Computed values

When organosilicate glass (SiCOH) with one methyl group to each Si (modelled as Si22C22O33H66) (over 5 cells of 143 atoms) is calculated with rev-vdW-DF2 on r²SCAN+rVV10 geometries (remark: the glass is a bond-switching model), the theoretical median Γ-point band gap including tail states is 5.12 eV.
When a hydrogenated amorphous Si network (H₁₂Si₁₀₈) in which 10% of the atoms are H (over an ensemble of 5 cells of 120 atoms) is calculated with r²SCAN+rVV10 (remark: a learned potential made the glass), the theoretical median Γ-point band gap including tail states is 1.17 eV.